Computed values

| compound | space group | system | functional | calculated bandgap [eV] |
|---|---|---|---|---|
| SnPS3 | R-3 | - | HSEsol | 2.1 |
| CdHg₄Se₂Te₃(112̄0) surface | R3m | 4.5 Å thick layer | HSE06 | 2.0 |